r2SCAN gives orthorhombic Zr6C4P [Cmcm] an absorption of a small sphere in water (400 to 700 nm) of 14 μm²/μm³ and an absorption of a small sphere in water (700 to 1350 nm) of 6.3 μm²/μm³.
r2SCAN predicts that Zr3NiIr2Zn2Al [Amm2] has an absorption of a small sphere in water (400 to 700 nm) of 13 μm²/μm³ and an absorption of a small sphere in water (700 to 1350 nm) of 5.3 μm²/μm³.
r2SCAN predicts that hexagonal Y5In3 [P63/mcm] has an absorption of a small sphere in water (400 to 700 nm) of 25 μm²/μm³ and an absorption of a small sphere in water (700 to 1350 nm) of 6.2 μm²/μm³.
r2SCAN gives orthorhombic YNb2Ru5B2 [Cmmm] an absorption of a small sphere in water (400 to 700 nm) of 7.0 μm²/μm³ and an absorption of a small sphere in water (700 to 1350 nm) of 2.5 μm²/μm³.